Computed values

RbNpI4 [P-1] by r2SCAN+rVV10 -> magnetisation 0.16 T
EuRb4Br6 [No. 167] by r2SCAN+rVV10 -> magnetisation 0.20 T
MnTaY2Si2 [No. 115] by r2SCAN meta-GGA -> magnetisation 0.32 T, spin polarisation at Fermi level 19 %
InNi5 [No. 65] by r2SCAN meta-GGA -> magnetisation 0.40 T, spin polarisation at Fermi level -64 %